[OFR2] Co2 Hf3 Si4 (C2/m), neutral point defect V_Hf (13-fold site), 27-atom supercell, elemental reference states (remark: doubtful: it includes the strain energy of another functional's geometry): defect formation enthalpy ΔHf = 3.1 eV
[r2SCAN+rVV10] Ni3 Sb1 (Pm-3n), neutral point defect V_Ni, Sb-rich limit, 32-atom supercell: defect formation enthalpy ΔHf = 0.1 eV
[vdW-DF2] Pt1 S1 Se2 Y4 (P2/m), neutral point defect V_S, 32-atom supercell, elemental reference states (remark: doubtful: it includes the strain energy of another functional's geometry): defect formation enthalpy ΔHf = 4.7 eV
[PET-OMat-S (machine-learned potential)] B3 N6 Na1 Sr4 (Im-3m), neutral point defect V_Sr, 28-atom supercell, elemental reference states: defect formation enthalpy ΔHf = 5.6 eV
[PET-OMat-S (machine-learned potential)] Mn1 S4 Sn1, neutral point defect V_Mn in a sheet, 36-atom supercell, elemental reference states: defect formation enthalpy ΔHf = 5.5 eV
[WC] Cl2 O4 Sr1, neutral point defect V_Sr in a sheet, 28-atom supercell, elemental reference states: defect formation enthalpy ΔHf = 8.8 eV
[r2SCAN+D3(BJ)] C6 Si3 Ta2 Ti1 (P3m1), neutral point defect Si_Ta (site 2 of 2), 36-atom supercell, elemental reference states: defect formation enthalpy ΔHf = -0.3 eV
[PET-OMat-S (machine-learned potential)] Cd2 Mg1 Se6 Zn3 (P3m1), neutral point defect V_Se (site 5 of 6), 36-atom supercell, elemental reference states: defect formation enthalpy ΔHf = 3.3 eV